Simulation summary

When the (10-10) 180° domain wall in wurtzite CuI (zigzag domain wall with the IDB* atomic structure) is calculated with LDA on r2SCAN+rVV10 geometries (remark: not checked against measurements; the functionals may have ended in unlike forms of the wall; a lower form on the path isn't counted), the wall energy is 7.9 mJ/m². When the (21-30) 180° domain wall in wurtzite CuBr (IDB* inversion domain boundary, kinks every 2½ unit cells, wall step by motion of these kinks, biaxial strain of -3% normal to the c axis) is calculated with PBEsol (remark: not checked against measurements; the cell's two walls may interact; sensitive to the k-mesh; the functionals may have ended in unlike forms of the wall; a lower form on the path isn't counted), the wall energy is -216.6 mJ/m².